Simulation summary

Task: estimate the r2SCAN+U, with HSE06's ε∞ result for manganese vanadium oxide (MnVO3) (Cc).
Answer: highest Γ-point phonon frequency including LO–TO splitting 760 cm^-1 and largest principal refractive index 2.70

Task: estimate the the Boltzmann equation for a metal (r2SCAN, scaled by Ziman's formula, with PBEsol's spin-orbit correction) result for CsZn2Bi2 (I4/mmm) (spin-orbit: if heavy).
Answer: phonon-limited resistivity at 77 K from the Ziman formula (r2SCAN, including any spin-orbit correction) 9.16 μΩ cm

Task: estimate the r²SCAN result for the H16N4NbO12W3 (112) surface (I-4m2).
Answer: specific surface energy 0.60 J/m2

Task: estimate the r2SCAN, Reuss's bound at 300 K result for YAgO2 (P21/c).
Answer: bulk modulus (Reuss bound) at 300 K calculated with r²SCAN 112.0 GPa

Task: estimate the HSE result for ordered InAs0.5P0.5 (Pmn21).
Answer: net magnetic moment μ 0.00 μ_B/atom

Q: What does r2SCAN+rVV10 give for gallium telluride (Ga2Te5) (I4/m) (temperature: 300)?
A: The c-axis κ_lat at 300 K from first-principles Boltzmann transport (r²SCAN) is 4.31 W/(m·K).

Task: estimate the r²SCAN result for B6Ba6O18SrZr (R-3).
Answer: net magnetic moment μ 0.00 μ_B/atom

Q: What does r2SCAN+rVV10 give for copper beryllium telluride (Cu2Be13Te14) (R3m)?
A: The mass per unit volume is 5.22 g/cm^3, the energy relative to competing phases is 27 meV atom⁻¹ and the cohesive energy E_c is 3.63 eV/atom.